Simulation summary

ZrScMg [P4/nmm, #129]
functional: PET-OMat-S (machine-learned potential)
formation energy: -0.03 eV/atom

Pd6Sc3InLuY [Imm2, #44]
functional: PET-MAD-S 1.6 (machine-learned potential)
formation energy: -0.89 eV/atom

Sn8CdMgTe10 [P4/m, #83]
functional: HSE06
remark: doubtful: it includes the strain energy of another functional's geometry
formation energy: -0.34 eV/atom

Ga2ZnSe2S2 [Pm, #6]
functional: PET-MAD-S 1.6 (machine-learned potential)
remark: doubtful: it includes the strain energy of another functional's geometry
formation energy: -0.70 eV/atom

Sn4S5 [I4/m, #87]
functional: HSE06
remark: doubtful: it includes the strain energy of another functional's geometry
formation energy: -0.29 eV/atom

CuNi4Pt5 [P4/mmm, #123]
functional: r2SCAN+rVV10
formation energy: -0.13 eV/atom

Al2Ga6As7Sb [Cm, #8]
functional: MS2
remark: doubtful: it includes the strain energy of another functional's geometry
formation energy: -0.35 eV/atom

ordered ZnAs1.25P0.75 [P1, #1]
functional: PET-OMat-S+D3(BJ) (machine-learned potential)
formation energy: -0.08 eV/atom

AgCuRu6Ti8 [Fmm2, #42]
functional: r²SCAN
formation energy: -0.57 eV/atom

CuZnGaS3 [Cm]
functional: PBEsol
formation energy: -0.67 eV/atom

Mn6BSi2 [P-62m, #189]
functional: r²SCAN
formation energy: -0.32 eV/atom

CuLa6Se5 [C2/m, #12]
functional: PET-OMat-S (machine-learned potential)
formation energy: -1.66 eV/atom

Pb4SeTeS2 [Cmmm, #65]
functional: AM05
formation energy: -0.44 eV/atom

NbTiCAs [P-3m1, #164]
functional: r²SCAN
formation energy: -0.94 eV/atom

HoCu2In [Fm-3m]
functional: r²SCAN
remark: doubtful: it includes the strain energy of another functional's geometry
formation energy: -0.30 eV/atom

NiV2Se6 [C2/m]
functional: HSE06+D3(BJ)
remark: doubtful: it includes the strain energy of another functional's geometry
formation energy: -0.61 eV/atom